[DFT (r2SCAN)] non-crystalline In–Ga–Zn oxide with [In]:[Ga]:[Zn] = 2:3:1, In atom (bonded to 5 O at 2.07 to 2.17 Å) (the lower in coupling of 2 such), sample 5, generated by quenching, no defect introduced (remark: such values missed their lab check, which had only other elements; a learned potential made the glass; the sign means little, as η is near 1): C_Q(¹¹⁵In) = -145 MHz, EFG asymmetry parameter η = 0.99
[HSE06 on r²SCAN geometries] amorphous InGaZnO4 cooled from the melt at 3 K/ps, Ga atom (neighbours O at 1.81, 1.84, 1.85 and 1.91 Å; nearest metal In at 3.10 Å; 2.43 Å from the defect) at interstitial H (charge +1; as a hydroxyl; nearest metals Ga at 2.4 Å, Zn at 2.5 Å, In at 2.9 Å, Zn at 3.0 Å and Ga at 3.3 Å) (remark: such values missed their lab check; a learned potential made the glass; the sign means little, as η is near 1): ⁷¹Ga quadrupolar coupling constant C_Q = -17.1 MHz, EFG asymmetry parameter η = 0.92
[r²SCAN+rVV10] a shorted capacitor of tetragonal (P4mm) PbZr0.5Ti0.5O3 (001) between SrO-ended SrVO3(001) electrodes, 17 cation planes thick, ending in (Zr,Ti)O2, ordered alloy, cubic perovskite SrVO3 strained to fit the film, abrupt single-domain model, at the interface that the polarization points away from (remark: not checked against measurements): N_contacts/A for Ti(film)–Sr(electrode) = 12.6 per nm², min. contact length (film Ti to electrode Sr) = 3.47 angstrom, mean contact distance d(Ti_film–Sr_electrode) = 3.47 angstrom
[PBE0-D3(BJ)/SMD//B3LYP-D4] Si-Si bond cleavage in the anion SiF3-SiH2BH3⁻ by HF2⁻ in aqueous solution (B-doped Si cluster model), 3 further explicit waters, etchant at 1 mol/L (remark: this method missed its lab check; continuum solvation is poor at so high a charge): free energy of the pre-reaction complex with respect to the isolated reactants at 25 °C = 33.0 kJ mol⁻¹, G(product complex) − G(separated reactants) at 25 °C = -102.0 kJ mol⁻¹
[r²SCAN+rVV10 on rev-vdW-DF2 geometries] bare tetragonal SrTiO3(001), TiO2-ended, ordered monolayer of the thiol C10H5F17S (R-SH → RS* + H*, R = 1H,1H,2H,2H-perfluorodecyl, H* on a surface anion), areal density 2.2 nm⁻², 2-molecule supercell (remark: this kind of calculation missed its lab check; such changes were mostly too negative): surface-dipole contribution to the work function change on coating (vacuum-level step, no band bending) = 0.73 eV
[harmonic transition-state theory on RPBE//rev-vdW-DF2] ligand-loss step in which adsorbed Al(N(CH3)2)(Cp) sheds its Cp ring, which stays adsorbed, leaving Al(N(CH3)2)*, on the NiAl(100) surface terminated by Al (remark: the saddle is mainly another motion than the bond's breaking): common logarithm of the rate constant of the back reaction in s⁻¹ per site, at 300 °C and unit coverages = 0.5
[r²SCAN+rVV10] isolated slab with 6 metal-atom layers built from bulk antipolar Pbca Hf0.5Zr0.5O2 in the (001) orientation, indexed on a 10.0 × 5.2 × 5.1 Å cell, Hf and Zr in alternate planes, bare, doped with 1 La for Hf and 1 interstitial H per 53 Å² cell, dopants in the outermost cation layer (remark: not checked against measurements; includes a lasting rearrangement of the host): solution energy relative to hexagonal La2O3, H2O and monoclinic HfO2 = -2.514 eV per La, change in the vacuum level difference across the slab relative to the undoped slab (surface closer to the dopants minus surface farther away) = -0.47 eV
[HSE06-D3//r²SCAN+rVV10] B2H6/GaN(10-10) adsorption system with a bare substrate, coverage 1.01 per nm², reacted: 1 of its B on 1 N, 1 of its H on 1 Ga, rearranged, and in the adsorbate 1 B-H bond opened (remark: not checked against measurements; other products may be lower): reactive adsorption energy from the gas (negative if exothermic) = -2.22 eV
[LAK ΔSCF on r²SCAN geometries] a-Ga-Zn-O (cation ratio Ga:Zn = 2:1), O atom (neighbours Ga at 1.80 Å (which has 4 O), Ga at 1.91 Å (5 O), Ga at 1.96 Å (4 O); 2.47 Å from the defect) at an O vacancy holding two H (charge 0; as two H on metals; the missing O was bonded to 2 Ga and 1 Zn; nearest metals Ga at 1.7 Å, Zn at 1.8 Å, Ga at 2.1 Å, Ga at 3.0 Å and Ga at 3.3 Å) (remark: not checked against measurements; a learned potential made the glass): O 1s core-level shift (CLS) from the mean O binding energy in the pristine film = -0.16 eV
[binary-encounter-Bethe (BEB) theory on G0W0 levels//ωB97X-D3(BJ)] gaseous MoCl2Br2, name: dibromodichloromolybdenum (remark: not checked against measurements): total electron ionization cross section at 70 eV = 20.0 Å², total electron ionization cross section at 100 eV = 19.0 Å², total electron ionization cross section at 200 eV = 14.6 Å², total electron ionization cross section at 500 eV = 8.30 Å², total electron ionization cross section at 1000 eV = 4.97 Å²
[transition-state theory with Eckart tunneling on PBE0-D3(BJ)//ωB97X-D3(BJ)] gas-phase reaction MoOCl4 + PH3 → MoO(PH2)Cl3 + HCl (remark: the same calculation in ωB97M-V missed its lab check on rates): log10 k_HPL at 100 °C (k in cm³/molecule/s) = -19.9, log10 k_HPL at 200 °C (k in cm³/molecule/s) = -18.6, log10 k_HPL at 300 °C (k in cm³/molecule/s) = -17.7, log10 k_HPL at 400 °C (k in cm³/molecule/s) = -17.0
[harmonic transition-state theory on rev-vdW-DF2] elementary step BH3(ad) → BH2(ad) + H(ad) on acac-modified Ir(111) (ligand density 3.1 nm⁻²), 1.61 nm² cell, acac: acetylacetonate (remark: this method missed its lab check on clean surfaces' barriers; an adsorbed state may be short-lived; the layer has a lower arrangement that the search missed; the search may have missed a lower arrangement of the layer; no saddle was found on the path; further bonds break past the saddle): log10(kf/s⁻¹) at 200 °C = 10.1, log10(kf/s⁻¹) at 300 °C = 10.8, log10(kf/s⁻¹) at 400 °C = 11.2
[r²SCAN ΔSCF on r²SCAN+rVV10 geometries] hydroxylated α-cristobalite SiO2(101) (single silanols, 4.9 OH/nm²), C atom (in C4H9AlO; bonded to 3 H and Al) of the adsorbed product of the step O-AlMe(OiPr)* + H → O-AlMe(OCMe2)* + H2 (earlier: AlMe2(OiPr) monomer binds at O-H and loses Me as CH4), adsorbate coverage of 0.61 per nm² (remark: not checked against measurements; the product may have lower forms): initial-state part of the C 1s shift (relative to C bonded to 3 H and Al in gaseous AlMe2(OiPr)) = -0.04 eV
[hybrid DFT (HSE06)] amorphous SiO2 on rutile SnO2(101), Si atom (bonded to 4 O at 1.60 to 1.63 Å; 5.5 Å into the amorphous SiO2 from the interface) in a stack (remark: one small model of the interface): ground-state intrinsic atomic orbital charge q_IAO of Si = 1.86 e
[optB88-vdW//rev-vdW-DF2] Si3H8 adsorbed on Si-terminated PtSi(011) (axes b < a < c) precovered with 6.3 Cl per nm², supercell area of 1.58 nm² (remark: the same calculation in rev-vdW-DF2 missed its lab check on clean surfaces): Ead (negative = bound) = -0.52 eV, weakening of adsorption relative to the clean surface (positive if weaker) = 0.07 eV
[optB88-vdW//rev-vdW-DF2] reaction cyclo[CCHCHCHCHCH]* → cyclo[CCCHCHCHCH]* + H* on Ru/Si-terminated CsCl-type RuSi(110) precovered with 12.3 Si per nm², supercell area of 0.97 nm² (remark: not checked against measurements; the surface itself rearranges): reaction energy at infinite separation of the adsorbed species = -0.28 eV
[ωB97M-V//r²SCAN+rVV10] amorphous AlF3, reaction Al(TMEDA)* + 3 F* → Al vacancy + AlF3(TMEDA)(g) (TMEDA = tetramethylethylenediamine) at a top Al atom (originally bonded to 5 F), 1.39 nm² cell (remark: not checked against measurements; a state may be metastable; one site of one small amorphous model): desorption energy (E_des) of the etch product = 4.12 eV
[HSE06 ΔSCF on r²SCAN+rVV10 geometries] adsorbate-free (100) surface of Si0.5Ge0.5 with p(2×2)-ordered tilted dimers, O atom (bonded to Mo) of intact adsorbed MoO2Cl2, adsorbate coverage of 0.82 per nm² (remark: not checked against measurements; one random arrangement of the alloy; at best metastable, as a reacted form is lower; less sure, as electrons probably drifted into a level that the hole pulls down): O 1s core-level shift (CLS) from the line of O bound to Mo in gas-phase MoO2Cl2 = -2.37 eV
[r²SCAN with HSE06 band edges] luzonite Ga0.75Al0.25As, point defect Ni_Al, alloy with an ordered atomic arrangement (remark: less sure for a partly filled d or f shell; this method missed its lab check): ε(0/-1) − Ev = 0.59 eV, Ec − ε(0/-1) = 1.08 eV
[DD-PBE0 on HSE06 geometries] ordered Hf0.5Zr0.5O2 [Pc, #7], La_Zr–Y_Zr, polar orthorhombic phase, Hf and Zr in alternate (001) planes, charge -1, spin 1/2, about C1 symmetry, nucleus: La with 8 O at 2.29 to 2.94 Å, part of the defect, 2.29 Å from the atom with the most spin (remark: this charge is never the stable one): spin-up minus spin-down electron count in the atom's Voronoi cell = 0.035 electrons
[LAK ΔSCF on r²SCAN geometries] non-crystalline In–Ga–Zn oxide with [In]:[Ga]:[Zn] = 10:1:1, In atom (neighbours O at 2.06, 2.09, 2.13, 2.16 and 2.23 Å; nearest metal In at 3.20 Å; 2.72 Å from the defect) at interstitial H (charge +1; as a hydroxyl; nearest metals In at 2.7 Å, In at 2.7 Å, In at 2.7 Å, In at 3.2 Å and In at 3.2 Å) (remark: not checked against measurements; a learned potential made the glass; the structure isn't a minimum in HSE06; without the cell's charged background, about 0.2 eV higher per unit of positive charge): In 3d core-level shift (CLS) from the mean In binding energy in the pristine film = 0.34 eV
[DFT (r2SCAN)] tetragonal WSi2 [I4/mmm, #139], migration of the Pd interstitial (remark: not checked against measurements): in-plane migration barrier, (001) plane = 3.31 eV, upper bound on the 3D migration barrier = 3.86 eV
[ωB97X-D3(BJ)] gas-phase reaction Hf(CH3O)(MeCp)2(CH3) + cyclo[CH2SiH2CH2SiH2] → Hf(CH2SiH2CH2SiH2OCH3)(MeCp)2(CH3), second reactant: a molecular model of a carbosilane ring of two Si; surface modeled: a low-k organosilicate: Hirshfeld atomic charge q(Hf) in the product = 0.53 e, Hirshfeld charge q(Si) at the product's reaction site = 0.38 e
[r²SCAN + T-matrix] AlSb, point defect B_Sb, charge state -2 (remark: not checked against measurements; the defect's scattering is probably a little low; a charged defect's resonance can depend on the cell's size): lowest resonant phonon-scattering frequency, sharp or broad, from the scattering phase shifts = 3.1 THz
[r²SCAN on HSE06 geometries] Si, S_Si–F_i, charge 0, spin 1/2, about Cs symmetry, nucleus: Si with 1 S at 2.31 Å and 3 Si at 2.33 to 2.36 Å, 3.96 Å from the atom with the most spin (remark: probably depends on the cell's size; sensitive to the k-mesh; the isotropic part lacks core polarization): ²⁹Si Fermi contact term = -11.9 MHz, b(²⁹Si) (A∥ = a + 2b) = -5.95 MHz
[hybrid DFT (HSE06)] tetragonal ordered Mg0.5Zn0.5Se [P-4m2, #115], point defect Co_Zn, ordered structure, atoms exchanged with the bulk elements (remark: a hybrid suits this metal reservoir poorly; not checked against measurements): formation energy (EF = Eg/2) = 0.22 eV, favored charge state for the Fermi level at the gap center = 0.00 e, defect formation energy at the valence band maximum (q = 0) = 0.22 eV, defect formation energy at the valence band maximum (q = -1) = 3.12 eV
[hybrid DFT (HSE06)] cubic Y2O3, Hf_Y–V_O, charge 0, spin 1/2, on the Y site with 6 O at a mean 2.28 Å, about C1 symmetry, nucleus: O with 4 Y at 2.22 to 2.29 Å, 4.28 Å from the atom with the most spin: ¹⁷O isotropic hyperfine coupling constant = -13.6 MHz, A_dip(¹⁷O) (A∥ = A_iso + 2A_dip) = -2.83 MHz, ¹⁷O quadrupolar coupling constant CQ = -0.80 MHz, EFG asymmetry parameter η = 0.52, spin-up minus spin-down electron count in the atom's Voronoi cell = 0.053 electrons, s-projected spin magnetization within the atom's PAW sphere = 0.002 electrons
[HSE06 ΔSCF on r²SCAN+rVV10 geometries] hydroxylated α-Al2O3(0001) termination with 15.3 μ-OH/nm², C atom (in a molecule with no bond to the surface; bonded to 2 H, O and C; one of 4 alike) of intact adsorbed Si(OEt)4, adsorbate coverage of 0.73 per nm² (remark: not checked against measurements): C 1s binding energy shift relative to the C bonded to 2 H, O and C in Si(OEt)4 vapor = -0.84 eV
[LAK on r²SCAN+rVV10 geometries] Nb-substituted 2H-MoS2 (P63/mmc, 3.12% of Mo replaced, N_Nb = 5.8×10²⁰ cm⁻³), layered bulk, neutral dopants in a periodic supercell, undoped r2SCAN+rVV10 lattice parameters, without SOC (remark: the same calculation in HSE06 missed its lab check): calculated doping-induced band gap change between the host-like band edges = -0.037 eV
[r²SCAN+rVV10//rev-vdW-DF2] surface reaction AlCl3(ads) → AlCl2(ads) + Cl(ads) on Al3Sc(111) (Al/Sc termination, Al precoverage 16.4 nm⁻²), supercell area of 1.16 nm² (remark: the same calculation in rev-vdW-DF2 missed its lab check on clean surfaces' barriers; the surface itself rearranges; further bonds break past the saddle): Ea,app (from the gas-phase reactant) = -1.19 eV, change in apparent activation energy relative to the clean surface, both measured from the gas phase = 0.54 eV
[r²SCAN+rVV10] polar o-ZrO2 co-doped on the cation sublattice with Sc (12.5%) and W (6.25%), cell and ions relaxed to zero stress, single Zr26Sc4W2O64 SQS cell (remark: not checked against measurements): average high-frequency dielectric constant ε∞ = 5.13
[HSE06//r²SCAN+rVV10] single Fe adatom on monolayer h-BN (remark: the same calculation in r2SCAN+rVV10 missed its lab check on barriers; it may desorb before it hops): Ea for hopping along the fast-diffusion direction = 0.116 eV